- CuNi3 in No. 123, (110) surface, thickness t = 8.7 Å: r2SCAN+rVV10 work function φ 4.93 eV
- RhTi2 in No. 139, (110) surface, thickness t = 8.6 Å: vdW-DF-cx work function φ 3.80 eV
- Pt2CoW in No. 139, (100) surface, thickness t = 3.8 Å: HSE06 work function φ 5.17 eV
- Bi2SnBa in No. 63, (010) surface, thickness t = 12.3 Å: r²SCAN work function φ 2.89 eV
- Ru2HfSi2 in No. 139, (100) surface, thickness t = 4.0 Å: GGA-PBEsol work function φ 4.82 eV
- Ni6BSn2 in No. 225, (111) surface, thickness t = 4.3 Å: GGA-PBEsol work function φ 4.83 eV
- NiCo2Ta, (100)-cut slab, t ≈ 9 Å, outermost Co atoms replaced with Cu: r²SCAN (remark: doubtful) work function φ 4.59 eV
- Ta4Nb3 in R-3m, (0001) surface, 13.2 Å film: r2SCAN+SOC work function φ 3.95 eV
- SrAg2InGa in Imm2, (010) surface, 8.9 Å film: r²SCAN work function φ 3.46 eV
- GaInPd2Ca, (100)-cut slab, thickness: approx. 9 Å, indexing: ordered cell, substitution: Sn for outermost Ga: N12 work function φ 3.65 eV
- ZnAgAu6Ba2 in No. 12, (010) surface, thickness t = 13.8 Å: LDA work function φ 4.19 eV
- Al5AgCo4 in No. 123, (110) surface, thickness t = 4.0 Å: GGA-PBEsol work function φ 4.75 eV
- Zr2CS MAX phase in No. 194, (11-20) surface, thickness t = 5.1 Å: LDA (remark: doubtful) work function φ 3.55 eV
- GaCoRuTa in No. 216, (110) surface, thickness t = 8.5 Å: HISS (remark: doubtful) work function φ 4.50 eV
- Al4Cu2Co in No. 12, (100) surface, thickness t = 12.5 Å: BEEF-vdW work function φ 4.32 eV
- V2CrS6 in C2/m, sheet, 2 layers: GAM (remark: doubtful: the cells may differ in a second way, such as a distortion that only some of them made, so their differences needn't come from the stated change) work function φ 5.85 eV